Computed values

When a neutral missing molybdenum atom (next to 8 W) in W2Mo5 (I4/mmm, no. 139) (Mo-rich environment, 35 atoms per supercell) is calculated with PBEsol, the energy of formation is 3.55 eV.